Computed values

At the HISS level, a thin (110)-oriented layer of SnCa₃Se₄ (about 12 Å thick ({100} on the underlying cubic axes), with Mg for the outermost Ca) shows a CBM depth below vacuum of 3.3 eV.
According to rev-vdW-DF2, a 2D form of CdI₂ (P-3m1, no. 164) (4 layers) has a CBM depth below vacuum of 4.3 eV.
At the DFT (PBEsol) level, the (110) surface of SnPo (F-43m) (12.7 Å film) shows a CBM depth below vacuum of 4.4 eV.
At the r²SCAN+D3(BJ) level, a (010)-oriented SrHOBr surface (C2/m, no. 12) (8.5 Å film) shows a CBM depth below vacuum of 1.4 eV.